[r²SCAN+rVV10] Ag(001) coating on C(0001) (graphite structure): separation between the metal and substrate slabs = 3.19 Å
[r²SCAN+rVV10 with HSE06 band edges] MgGeAs₂(110) on top of MgSiAs₂(110) (remark: not checked against measurements): barrier height for holes going from MgGeAs₂ to MgSiAs₂ = 0.22 eV, barrier height for electrons going from MgSiAs₂ to MgGeAs₂ = -0.02 eV
[r²SCAN+rVV10 with HSE06 band edges] AuAl₂(111)–ML phosphorene interface (remark: the sheet didn't stay whole; this method failed a lab check: a barrier's change between two contacts, against spectra): Schottky barrier Φn = 0.448 eV, Schottky barrier Φp = 1.069 eV
[r²SCAN+rVV10] Immm Nb3B4(001) on Pca21 ZrO2(100) (remark: this method failed a lab check: work of separation): work of interfacial separation = 2.62 J/m^2
[r²SCAN+rVV10] YIr₂(111) deposited on InSe(0001) (P6₃/mmc): shortest nearest-neighbour distance across the interface = 2.41 Å, interface dipole = -1.24 eV
[HSE06 with spin–orbit coupling] Ge/Ge₀.₃₇₅Si₀.₆₂₅ heterojunction on Si₀.₃₇₅Ge₀.₆₂₅(001): barrier height for electrons going from Ge to Ge0.375Si0.625 = -0.387 eV, barrier height for holes going from Ge to Ge0.375Si0.625 = 0.542 eV, calculated band gap Eg of Ge = 0.695 eV, calculated band gap Eg of Ge0.375Si0.625 = 0.849 eV
[r²SCAN+rVV10] VB₂(101̄1) deposited on ZnSb(001) (remark: this method failed a lab check: work of separation): work of interfacial separation = 1.33 J/m^2
[r²SCAN with HSE06 band edges] YSi on CdTe(001) (remark: this method failed a lab check: a barrier's change between two contacts on one III–V crystal; this method failed a lab check: a barrier's change between two nitrides or other such compounds on Si or Ge): Schottky barrier Φn = 0.27 eV, Schottky barrier Φp = 0.97 eV